DFT results

## KAgCl2 (P-3m1)
DFT (PBE) results
remark: doubtful: it includes the strain energy of another functional's geometry
heat of formation: -1.18 eV/atom

## LaYSc2O6 (No. 156)
MACE-MPA-0 (machine-learned potential) results
heat of formation: -3.51 eV/atom

## TaNbGe (P3m1)
DFT (PBE) results
heat of formation: 0.04 eV/atom

## Li2CdPb (No. 225)
DFT (PBE) results
heat of formation: -0.26 eV/atom